crystal; system; method; remark; result
LaPd₃ (100) contact on KBr (100); -; r2SCAN+rVV10 with HSE06 band edges; this method failed a lab check: a barrier's change between two metals on one substrate; "n-type Schottky barrier 2.01 eV; p-type Schottky barrier 3.51 eV"
monoclinic Al₂O₃ (100) with a XeF₃ (010) overlayer; -; r2SCAN+rVV10 with HSE06 band edges; -; "VBO (XeF₃ relative to Al₂O₃) -1.59 eV; CBO (XeF₃ relative to Al₂O₃) -3.99 eV"
YH₂ (111) on a rhombohedral Al₂O₃ (0001) substrate; -; r2SCAN+rVV10; -; "d_min (film–substrate) 1.75 angstrom; interface dipole potential step ΔV -0.22 eV"
NiAs on 3C-SiC (110); -; r2SCAN with HSE06 band edges; this method failed its lab check; "n-type Schottky barrier 0.63 eV; p-type Schottky barrier 1.59 eV"
RhSn₂ on BAs (110); -; r2SCAN with HSE06 band edges; this method failed its lab check; "n-type Schottky barrier 1.51 eV; p-type Schottky barrier 0.25 eV"
Pd₁₃Te₃ (100) on an As₂Se₃ (010) substrate; -; r2SCAN+rVV10; this method failed a lab check: work of separation; work of separation per unit area 1.32 J m⁻²
AgAlS₂ (110) on a PtS (112) substrate; -; r2SCAN+rVV10; -; "work of separation per unit area 1.38 J m⁻²; d_min (film–substrate) 2.30 angstrom; interface dipole potential step ΔV 0.05 eV"
Imma BaAg2(011) on Fm-3m PtIn2(110); -; r2SCAN+rVV10; -; "work of separation per unit area 1.43 J m⁻²; d_min (film–substrate) 2.84 angstrom; work function difference (BaAg₂ minus PtIn₂) -2.18 eV"
ZnSiAs₂ (110) with an AlGaAs₂ (112) [zincblende (110)] overlayer, fit 3; -; DFT-HSE06; not checked against measurements; "VBO (AlGaAs₂ relative to ZnSiAs₂) -0.09 eV; CBO (AlGaAs₂ relative to ZnSiAs₂) -0.02 eV"
largely disordered AuZr on amorphous HfO2 with 4.5 O/nm² between them; -; DFT-r2SCAN; "a learned potential made the glass; this method failed its lab check"; effective work function (EWF) 3.764 eV
Fm-3m Au(111) on I4/mcm Co2B(101); -; r2SCAN+rVV10; -; "work of separation per unit area 2.81 J m⁻²; d_min (film–substrate) 2.27 angstrom; work function difference (Au minus Co₂B) 0.92 eV"
C2/c BiVO4(010) on R-3c LaAlO3(01-12); -; r2SCAN+rVV10; -; d_min (film–substrate) 2.09 angstrom
film of a-La₀.₇Lu₀.₃O₁.₀₉N₀.₂₇ on 4H-SiC; -; r2SCAN with hybrid band edges; "a learned potential made the glass; this method failed a lab check: barrier for electrons"; conduction band offset (La₀.₇Lu₀.₃O₁.₀₉N₀.₂₇ relative to 4H-SiC) -0.135 eV
InPO₄ (011) on a rhombohedral Ga₂O₃ (011̄2) substrate; -; r2SCAN+rVV10; -; "work of separation per unit area 1.26 J m⁻²; d_min (film–substrate) 1.93 angstrom; interface dipole potential step ΔV 0.91 eV"
ZrC on GaN(10-10); -; DFT-r2SCAN; -; interface energy E_int 1.11 J m⁻²
substitutional S on the C site at the Mo(110)/4H-SiC(0001) interface; at a coverage of 1.22 × 10¹⁴ atoms cm⁻²; DFT-r2SCAN; "the reference site may not be converged; a lone dopant may differ; an idealized interface; this method failed its lab check on Si and Ge"; dopant energy at the interface minus that in bulk 4H-SiC -3.93 eV
Er₅Ga₃ on GaN (0001); -; r2SCAN with HSE06 band edges; "this method failed its lab check; 4f levels left out"; "n-type Schottky barrier 0.40 eV; p-type Schottky barrier 2.76 eV"
Pd2Ga on diamond(001); -; r2SCAN with HSE06 band edges; this method failed its lab check; "n-type Schottky barrier 4.36 eV; p-type Schottky barrier 0.94 eV"
Ru₃Al–a-HfO₂ interface; -; DFT-r2SCAN; "a learned potential made the glass; this method failed a lab check: effective work function on HfO₂"; effective work function (EWF) 4.217 eV
junction between LaAlₓSc₁₋ₓO₃ (x = 0.75) and LaAlO₃, (001) orientation, at the in-plane lattice constant of LaAl₀.₇₅Sc₀.₂₅O₃; -; a dielectric-dependent hybrid + spin-orbit coupling; -; "VBO (LaAl₀.₇₅Sc₀.₂₅O₃ relative to LaAlO₃) -0.073 eV; calculated band gap of LaAl₀.₇₅Sc₀.₂₅O₃ 5.934 eV; calculated band gap of LaAlO₃ 5.466 eV"
IrSi on GaAs(001); -; r2SCAN with HSE06 band edges; "this method failed a lab check: a barrier's change between two contacts on one III–V crystal; this method failed a lab check: a barrier's change between two nitrides or other such compounds on Si or Ge"; "n-type Schottky barrier 0.69 eV; p-type Schottky barrier 0.53 eV"
TiSi (001) contact on RuAs₂ (001); -; r2SCAN+rVV10 with HSE06 band edges; this method failed a lab check: a barrier's change between two metals on one substrate; "n-type Schottky barrier 0.43 eV; p-type Schottky barrier 0.57 eV"
film of a-P₀.₉Sc₀.₁O₂.₄ on 4H-SiC; -; DFT-r2SCAN; a learned potential made the glass; "gate insulator density ρ_ins 2.001 g/cc; ε_inf (insulator) 2.069"
Mo₅Si₃ (110) on a Sn₂S₃ (001) substrate; -; r2SCAN+rVV10; this method failed a lab check: work of separation; work of separation per unit area 1.74 J m⁻²